First-principles data

When BiPd6Y12 (space group Im-3) is calculated with r2SCAN, the ε1 at 633 nm is 0.80 and the imaginary dielectric function ε2(633 nm) is 16.
We ran r2SCAN on Rh3Nb (space group Pm-3m) and found that its ε1 at 633 nm is 2.2 and its imaginary dielectric function ε2(633 nm) is 43.
We ran r2SCAN on Zn2Pd5Ca3 (space group P4/mbm) and found that its ε1 at 633 nm is -5.1 and its imaginary dielectric function ε2(633 nm) is 13.
When Ag2CeGe2 (space group I4/mmm) is calculated with r2SCAN, the ε1 at 633 nm is 0.31 and the imaginary dielectric function ε2(633 nm) is 18.
We ran r2SCAN on In4Pd2Y3 (space group P-6) and found that its ε1 at 633 nm is 3.0 and its imaginary dielectric function ε2(633 nm) is 20.
When Au2Pd4Y (space group I4/mmm) is calculated with r2SCAN, the ε1 at 633 nm is -3.8 and the imaginary dielectric function ε2(633 nm) is 19.
We ran r2SCAN+rVV10 on BiAu (space group P6_3/mmc) and found that its ε1 at 633 nm is -9.3 and its imaginary dielectric function ε2(633 nm) is 10.
We ran r2SCAN on AlPd3Y3 (space group Cmcm) and found that its ε1 at 633 nm is -9.0 and its imaginary dielectric function ε2(633 nm) is 12.
When TiZr2N3 (space group Immm) is calculated with r2SCAN, the ε1 at 633 nm is -10 and the imaginary dielectric function ε2(633 nm) is 3.1.
When Ni6Mg2BC (space group Fm-3m) is calculated with r2SCAN, the ε1 at 633 nm is -2.5 and the imaginary dielectric function ε2(633 nm) is 14.
When PtPd3Ca3 (space group Cmcm) is calculated with r2SCAN, the ε1 at 633 nm is -1.5 and the imaginary dielectric function ε2(633 nm) is 16.
When Ag5Br4Cl2 (space group C2/m) is calculated with r2SCAN+rVV10, the ε1 at 633 nm is 3.3 and the imaginary dielectric function ε2(633 nm) is 0.30.